Task: estimate the DFT-r2SCAN result for an O atom (bonded to 1 In, 1 Ga and 1 Zn; 2.48 Å from the defect) at interstitial H (charge -1; as H on metal; nearest metals Ga at 1.6 Å, Zn at 1.8 Å, Zn at 2.5 Å, Ga at 2.6 Å and Zn at 2.7 Å) in melt-quenched amorphous InGaZnO4 (quench rate 3 K/ps) (remark: not checked against measurements; a learned potential made the glass; usually not the lowest form at this charge; without the cell's charged background, about 0.2 eV higher per unit of positive charge; with the core hole its sign may differ).
Answer: initial-state O 1s core-level shift (CLS) from the mean O binding energy in the defect-free film -0.84 eV and initial-state O 1s core-level binding energy shift relative to the same atom in the defect-free structure -0.31 eV